Calculated properties

ilmenite-type MgGeO3 (R-3, No. 148) by HSE06 -> a 4.936 Å, lattice constant c 13.75 Å, density ρ 4.977 g/cc, average nearest-neighbor distance 1.892 Å [measured: a = 4.936, c = 13.76 Å (ilmenite), density = 4.97 g/cm³ (ilmenite)]